Task: estimate the r2SCAN on r2SCAN+rVV10 geometries result for a C atom (bonded to 3 H and O) of intact adsorbed MeOH on hydroxyl-covered α-Al2O3(0001) bearing 5.1 bridging and 5.1 terminal OH per nm² (coverage = 0.73/nm2) (remark: a bond of the surface opens).
Answer: Bader charge on C in the ground state 0.39 e, final-state Bader charge of C, including the core-hole charge -0.60 e and screening electrons gained by the adsorbate with the core hole (Bader count, which overstates charge transfer) 0.13